Simulation summary

With rev-vdW-DF2, we obtain for the reaction Al(CH3)2ClF* → Al(CH3)2Cl* + F* on Al-terminated RuAl(100) (remark: this method missed its lab check) an E_TS − E_IS, with the adsorbed reactant as initial state of 0.51 eV. Calculations on the reaction cyclo[C(CCH)CCHCHCH]* → cyclo[C(CC)CCHCHCH]* + H* on Al/Co-terminated CoAl(110) with r2SCAN+rVV10//rev-vdW-DF2 (remark: the same calculation in rev-vdW-DF2 missed its lab check; the slab's lower magnetic state isn't used) yield an E_TS − E_IS, with the adsorbed reactant as initial state of 1.08 eV. Calculations on the elementary step Ti(HBr)(NH₂)Br₃* → Ti(NH₂)Br₃* + HBr* on TiN(100) with mixed N/Ti termination with optB88-vdW//rev-vdW-DF2 (remark: the same calculation in rev-vdW-DF2 missed its lab check; a bond is so stretched that an adsorbate may be little more than its pieces; freeing the products takes more than this barrier; only an estimate, as no saddle converged; a reactant or product has no intact minimum) yield an E_TS − E_IS, with the adsorbed reactant as initial state of 0.05 eV. With RPBE//rev-vdW-DF2, we obtain for the surface dissociation step SiH₂I* + * → SiH₂* + I* on Ni/Si-terminated NiSi(111) an E_TS − E_IS, with the adsorbed reactant as initial state of 0.32 eV. Calculations on the surface dissociation step AlH(CH₃)F* + * → AlH(CH₃)* + F* on Al/Ir-terminated IrAl(110) with optB88-vdW//rev-vdW-DF2 (remark: the same calculation in rev-vdW-DF2 missed its lab check; a bond is so stretched that an adsorbate may be little more than its pieces; the saddle has no imaginary mode on a rigid slab) yield an E_TS − E_IS, with the adsorbed reactant as initial state of 1.12 eV. With rev-vdW-DF2, we obtain for the surface reaction NBN_ads → BN_ads + N_ads on single-crystal Rh(211) (remark: this method missed its lab check; the barrier may be too low, as DFT didn't follow the whole path) an E_TS − E_IS, with the adsorbed reactant as initial state of 0.62 eV. Calculations on the reaction Al(N(CH3)2)2(Me-amd)* → Al(N(CH3)2)2* + Me-amd* on Al/Rh-terminated RhAl(110) (Me-amd: N,N'-dimethylacetamidinate) with r2SCAN+rVV10//rev-vdW-DF2 (remark: the same calculation in rev-vdW-DF2 missed its lab check; the barrier may be far too high, as the path may not begin at the reactant's lowest pose) yield an E_TS − E_IS, with the adsorbed reactant as initial state of 0.44 eV and an E_a,app (from the gas-phase reactant) of -2.42 eV. Calculations on the reaction AlH(N(CH3)2)* → Al(N(CH3)2)* + H* on Al-terminated θ-CuAl2(001) with optB88-vdW//rev-vdW-DF2 (remark: the same calculation in rev-vdW-DF2 missed its lab check) yield an E_TS − E_IS, with the adsorbed reactant as initial state of 0.87 eV. Calculations on breakdown of CH₂C(C)O already adsorbed on platinum (111) into CH₂CO* and adsorbed C with RPBE//rev-vdW-DF2 yield an E_TS − E_IS, with the adsorbed reactant as initial state of 0.82 eV. With r2SCAN+rVV10//rev-vdW-DF2, we obtain for MoOI₂(ads) → MoI₂(ads) + O(ads) on Si-terminated Mo₃Si(110) (remark: the same calculation in rev-vdW-DF2 missed its lab check; the saddle has no imaginary mode on a rigid slab) an E_TS − E_IS, with the adsorbed reactant as initial state of 0.91 eV. Calculations on the reaction C2* → 2 C* on Si-terminated IrSi(011) (axes b < a < c) with RPBE//rev-vdW-DF2 (remark: a lower path, on which other bonds change too, may exist) yield an E_TS − E_IS, with the adsorbed reactant as initial state of 2.39 eV. Calculations on SiH₃I(ads) → SiH₂I(ads) + H(ads) on Si-terminated NbSi₂(101̄2) with RPBE//rev-vdW-DF2 (remark: it probably has a faster way to split; the saddle is mainly another motion than the bond's breaking; the reactant is unbound in this method, so this means little) yield an E_TS − E_IS, with the adsorbed reactant as initial state of 0.19 eV. Calculations on the surface reaction RuO₃(OH)_ads → RuO₄_ads + H_ads on single-crystal Ru(0001) with optB88-vdW//rev-vdW-DF2 (remark: the same calculation in rev-vdW-DF2 missed its lab check) yield an E_TS − E_IS, with the adsorbed reactant as initial state of 0.97 eV. With r2SCAN+rVV10//rev-vdW-DF2, we obtain for CH₃CHCHC* dissociation into CH₂CHCHC* and H* on the Si-terminated C49-TiSi₂(021) surface (a < c < b) (remark: the same calculation in rev-vdW-DF2 missed its lab check) an E_TS − E_IS, with the adsorbed reactant as initial state of 1.49 eV. With rev-vdW-DF2, we obtain for the surface reaction CH₃CHOH_ads → CH₃CHO_ads + H_ads on single-crystal Ir(111) (remark: this method missed its lab check) an E_TS − E_IS, with the adsorbed reactant as initial state of 0.68 eV. Calculations on the reaction Ni(CH2CCH2)* → Ni* + CH2CCH2* on Ni-terminated δ-Ni2Si(100) (axes b < a < c) with rev-vdW-DF2 (remark: this method missed its lab check) yield an E_TS − E_IS, with the adsorbed reactant as initial state of 0.40 eV. With optB88-vdW//rev-vdW-DF2, we obtain for TaCl₂(ads) → TaCl(ads) + Cl(ads) on Al-terminated Al₃Ta(110) (remark: the same calculation in rev-vdW-DF2 missed its lab check) an E_TS − E_IS, with the adsorbed reactant as initial state of 0.64 eV. Calculations on bond scission in adsorbed C₂H₂ to give 2 CH* on the Co/Si-terminated surface of CoSi(100) with RPBE//rev-vdW-DF2 yield an E_TS − E_IS, with the adsorbed reactant as initial state of 1.47 eV and an E_a,app (from the gas-phase reactant) of 0.13 eV. Calculations on the reaction Ni(tmeda)Cl2* → Ni(CH3N(CH3)CH2CHN(CH3)CH3)Cl2* + H* on Al/Ni-terminated NiAl(110) (tmeda: tetramethylethylenediamine) with rev-vdW-DF2 (remark: this method missed its lab check) yield an E_TS − E_IS, with the adsorbed reactant as initial state of 2.16 eV and an E_a,app (from the gas-phase reactant) of 0.55 eV. With rev-vdW-DF2, we obtain for the splitting of an adsorbed O₂ molecule into 2 O adatoms on Cu(111) (remark: this method missed its lab check) an E_TS − E_IS, with the adsorbed reactant as initial state of 0.09 eV and an E_a,app (from the gas-phase reactant) of -0.90 eV. Calculations on the reaction MoCp(CO)(NO)* → MoCp(CO)* + NO* on Mo(111) with optB88-vdW//rev-vdW-DF2 (remark: the same calculation in rev-vdW-DF2 missed its lab check; the saddle has no imaginary mode on a rigid slab) yield an E_TS − E_IS, with the adsorbed reactant as initial state of 0.38 eV. With rev-vdW-DF2, we obtain for the fragmentation of surface-bound CH₃OH into surface-bound CH₃ and OH on the silicon-terminated (101̄1) face of MoSi₂ in its hexagonal form (remark: this method missed its lab check; a structure isn't fully relaxed) an E_TS − E_IS, with the adsorbed reactant as initial state of 0.94 eV and an E_a,app (from the gas-phase reactant) of 0.31 eV. With rev-vdW-DF2, we obtain for Al(CH₃CH(CH₃)O)Cl₂* → Al(CH₃CH(CH₃)O)Cl* + Cl* on the Al-terminated Al₃Ti(110) surface (remark: this method missed its lab check; the top lies below the separated reactants or products) an E_TS − E_IS, with the adsorbed reactant as initial state of 0.27 eV and an E_a,app (from the gas-phase reactant) of -2.40 eV. With optB88-vdW//rev-vdW-DF2, we obtain for the surface reaction TaNI₄(a) → TaNI₃(a) + I(a) on the N termination of ε-TaN(101̄1) (remark: the same calculation in rev-vdW-DF2 missed its lab check) an E_TS − E_IS, with the adsorbed reactant as initial state of 0.01 eV. With rev-vdW-DF2, we obtain for SiH₂Cl* → SiHCl* + H* on the Si-terminated tetragonal WSi₂(112) surface (remark: this method missed its lab check) an E_TS − E_IS, with the adsorbed reactant as initial state of 0.50 eV. With RPBE//rev-vdW-DF2, we obtain for the reaction Ti(N(CH3)2)4* → Ti(N(CH3)2)3* + N(CH3)2* on Al-terminated γ-TiAl(110) (remark: the reactant is unbound in this method, so this means little) an E_TS − E_IS, with the adsorbed reactant as initial state of 0.29 eV. Calculations on the reaction cyclo[CH2CHCHCHCHCHCHCH]* → cyclo[CCH2CHCHCHCHCHCH]* + H* on Si-terminated PtSi(011) (axes b < a < c) with rev-vdW-DF2 (remark: this method missed its lab check) yield an E_TS − E_IS, with the adsorbed reactant as initial state of 1.10 eV. With optB88-vdW//rev-vdW-DF2, we obtain for the reaction CH* → C* + H* on Si-terminated HfSi(210) (axes b < c < a) (remark: the same calculation in rev-vdW-DF2 missed its lab check) an E_TS − E_IS, with the adsorbed reactant as initial state of 1.73 eV. Calculations on C₂H₅(ads) → C₂H₄(ads) + H(ads) on Si-terminated TaSi₂(101̄2) with r2SCAN+rVV10//rev-vdW-DF2 (remark: the same calculation in rev-vdW-DF2 missed its lab check) yield an E_TS − E_IS, with the adsorbed reactant as initial state of 1.18 eV. With rev-vdW-DF2, we obtain for the surface reaction CH₃NHCH₂_ads → CH₃NHCH_ads + H_ads on single-crystal Co(0001) (remark: this method missed its lab check) an E_TS − E_IS, with the adsorbed reactant as initial state of 0.48 eV. With RPBE//rev-vdW-DF2, we obtain for the reaction Mo(N(CH3)2)3N* → Mo(N(CH3)2)2N* + N(CH3)2* on Mo/N-terminated β-Mo2N(001) an E_TS − E_IS, with the adsorbed reactant as initial state of 0.57 eV. Calculations on CoH(PF₃)₃(ads) → Co(PF₃)₃(ads) + H(ads) on Si-terminated CoSi₂(111) with RPBE//rev-vdW-DF2 yield an E_TS − E_IS, with the adsorbed reactant as initial state of 0.34 eV.